Computed values

At the Stillinger-Weber (force field) level, rhombohedral Cd₃ZnS₃Se (R3m, no. 160) ((101̄0) plane strained biaxially by +2.4%, remaining dimensions unchanged) shows an energy relative to the unstrained cell of 13.17 meV/atom and a mean in-plane stress, positive in tension of 3.485 GPa. According to SCAN, chalcopyrite CdGeAs2 (I-42d) (-0.75% biaxial strain in the (001) plane) has an energy relative to the unstrained cell of 0.862 meV/atom and a mean in-plane stress, positive in tension of -0.620 GPa. At the DFT-LDA level, KScO2 (R-3m) (+1.6% biaxial strain in the (0001) plane) shows an energy relative to the unstrained cell of 6.000 meV/atom and a mean in-plane stress, positive in tension of 4.538 GPa. At the DFT (PBE) level, orthorhombic TiSnS₄ (Imma, no. 74) (+0.5% [001] uniaxial strain) shows an energy relative to the unstrained cell of 0.052 meV/atom and a uniaxial stress, positive in tension of 0.214 GPa. According to DFT (PBEsol), InGaN2 (Pmc21) (+0.75% uniaxial strain along [010]) has an energy relative to the unstrained cell of 0.462 meV/atom and a uniaxial stress, positive in tension of 1.555 GPa. At the PET-OMat-S (machine-learned potential) level, tetragonal Fe₃Ni₅Zn₂ (P4/mmm, no. 123) (biaxial ε_∥ = +1.5%, (001) plane) shows an energy relative to the unstrained cell of 2.442 meV/atom and a mean in-plane stress, positive in tension of 2.219 GPa. At the DFT-LDA level, cubic indium trifluoride (Pm3̄m, no. 221) (biaxial ε_∥ = -1.2%, (001) plane) shows an energy relative to the unstrained cell of 4.461 meV/atom and a mean in-plane stress, positive in tension of -3.575 GPa. At the RPBE level, tetragonal lanthanum aluminium oxide (I4/mcm, no. 140) (+3% [001] uniaxial strain) shows an energy relative to the unstrained cell of 6.158 meV/atom and a uniaxial stress, positive in tension of 6.119 GPa. According to PBE+D3(BJ), rhombohedral KRbSn₂O₃ (R3̄m, no. 166) (biaxial ε_∥ = +0.8%, (0001) plane) has an energy relative to the unstrained cell of 0.861 meV/atom and a mean in-plane stress, positive in tension of 0.739 GPa. At the PET-MAD-S 1.6 (machine-learned potential) level, orthorhombic ZrSi₂O₆ (C222, no. 21) (biaxial ε_∥ = +4.5%, (010) plane) shows an energy relative to the unstrained cell of 28.62 meV/atom and a mean in-plane stress, positive in tension of 6.165 GPa. At the PBE+D3(BJ) level, hexagonal AlBNP (P6̄m2, no. 187) (biaxial ε_∥ = +1.5%, (0001) plane) shows an energy relative to the unstrained cell of 11.19 meV/atom and a mean in-plane stress, positive in tension of 8.341 GPa. According to PBE+D4, trigonal InGa₃Se₂S₂ (P3m1, no. 156) (biaxial ε_∥ = -1.5%, (0001) plane) has an energy relative to the unstrained cell of 3.983 meV/atom and a mean in-plane stress, positive in tension of -1.800 GPa. According to DFT (PBEsol), In6Se7 (P21/m) (-2% uniaxial strain along [100]) has an energy relative to the unstrained cell of 1.722 meV/atom and a uniaxial stress, positive in tension of -1.090 GPa. At the rigid-ion Morse (force field) level, cubic barium metatitanate (Pm3̄m, no. 221) (biaxial ε_∥ = +1.2%, (001) plane) shows an energy relative to the unstrained cell of 2.308 meV/atom and a mean in-plane stress, positive in tension of 2.363 GPa. At the PET-OMAD-S (machine-learned potential) level, rhombohedral Ga₆AlAs₇ (R3m, no. 160) (uniaxial strain ∥ [11̄00]: +3%, transverse dimensions constant) shows an energy relative to the unstrained cell of 7.448 meV/atom and a uniaxial stress, positive in tension of 3.406 GPa. According to rSCAN, orthorhombic ordered Si₀.₅Ge₀.₅ (Ama2, no. 40) (strained +3% in shear between [001] and [010]) has an energy relative to the unstrained cell of 4.535 meV/atom and a shear stress of 2.265 GPa. According to PET-OMAD-S (machine-learned potential), tetragonal CsPbClBr₂ (P4/mmm, no. 123) (-3% [100] uniaxial strain) has an energy relative to the unstrained cell of 6.314 meV/atom and a uniaxial stress, positive in tension of -1.818 GPa. At the PET-OMat-S (machine-learned potential) level, tetragonal KNiPS₄ (P4₂/mnm, no. 136) (biaxial ε_∥ = +3%, (001) plane) shows an energy relative to the unstrained cell of 8.992 meV/atom and a mean in-plane stress, positive in tension of 1.668 GPa. According to PET-MAD-S 1.6 (machine-learned potential), trigonal Na₃Cl₂I (P3̄m1, no. 164) (biaxial ε_∥ = +0.8%, (0001) plane) has an energy relative to the unstrained cell of 0.401 meV/atom and a mean in-plane stress, positive in tension of 0.314 GPa. At the SevenNet-l3i5 (machine-learned potential) level, rhombohedral Sb₂B₃N₅ (R3m, no. 160) (+2% [0001] uniaxial strain) shows an energy relative to the unstrained cell of 5.672 meV/atom and a uniaxial stress, positive in tension of 9.100 GPa. At the DFT (PBEsol) level, tetragonal Cu₂ZnO₄ (I4₁/amd, no. 141) (biaxial ε_∥ = -0.5%, (100) plane) shows an energy relative to the unstrained cell of 0.444 meV/atom and a mean in-plane stress, positive in tension of -0.951 GPa. According to PET-OMAD-S (machine-learned potential), rhombohedral Lu₂Zn₁₇ (R3̄m, no. 166) (biaxial ε_∥ = +1.6%, (0001) plane) has an energy relative to the unstrained cell of 4.037 meV/atom and a mean in-plane stress, positive in tension of 2.626 GPa. At the PET-MAD-S 1.6 (machine-learned potential) level, monoclinic lithium metaborate (biaxial ε_∥ = -1%, (001) plane) shows an energy relative to the unstrained cell of 0.963 meV/atom and a mean in-plane stress, positive in tension of -1.563 GPa. At the SevenNet-0 (machine-learned potential) level, tetragonal La₂NiIn₅Ga₅ (I4̄m2, no. 119) (biaxial ε_∥ = -0.8%, (001) plane) shows an energy relative to the unstrained cell of 0.571 meV/atom and a mean in-plane stress, positive in tension of -0.487 GPa. At the DFT-LDA level, monoclinic ordered Ta₀.₅Nb₀.₅N (Cm, no. 8) (uniaxial strain ∥ [001]: +2.4%, transverse dimensions constant) (remark: doubtful) shows an energy relative to the unstrained cell of 10.43 meV/atom. At the PBE+D3(BJ) level, rhombohedral Al₂NP (R3m, no. 160) (-0.5% [112̄0] uniaxial strain) shows an energy relative to the unstrained cell of 0.133 meV/atom and a uniaxial stress, positive in tension of -0.613 GPa. At the MACE-MPA-0 (machine-learned potential) level, tetragonal Ba₂ZrTiO₆ (P4/mmm, no. 123) (uniaxial strain ∥ [110]: +2%, transverse dimensions constant) shows an energy relative to the unstrained cell of 4.781 meV/atom and a uniaxial stress, positive in tension of 5.267 GPa. According to Stillinger-Weber (force field), hexagonal cadmium(II) telluride (strained +2.25% in shear between [0001] and [11̄00]) has an energy relative to the unstrained cell of 0.770 meV/atom and a shear stress of 0.316 GPa. According to SevenNet-l3i5+D3(BJ) (machine-learned potential), Ca2TiSiO6 (P4/mmm) (-0.5% uniaxial strain along [110]) has an energy relative to the unstrained cell of 0.239 meV/atom and a uniaxial stress, positive in tension of -1.487 GPa. According to MACE-MPA-0 (machine-learned potential), ScGa2AlO6 (R3) (-0.5% uniaxial strain along [11-20]) has an energy relative to the unstrained cell of 0.196 meV/atom and a uniaxial stress, positive in tension of -1.235 GPa. According to DFT (PBE), InGaAsSb (R3m) (+1% biaxial strain in the (10-10) plane) (remark: doubtful: it includes the strain energy of another functional's geometry) has an energy relative to the unstrained cell of -3.751 meV/atom. According to r2SCAN meta-GGA, SrPbGe2O6 (P4/mmm) (+1.5% uniaxial strain along [001]) has an energy relative to the unstrained cell of 1.859 meV/atom and a uniaxial stress, positive in tension of 3.661 GPa.